Calculated properties

r2SCAN gives monoclinic InMg8Ag15Ge8Se32 (10-1) (space group P2, no. 3) (remark: may be polar) a surface energy σ of 0.41 J/m2. r2SCAN gives tetragonal SnZn2HgLi2S6 (102) (space group P-4, no. 81) a surface energy σ of 0.45 J/m2.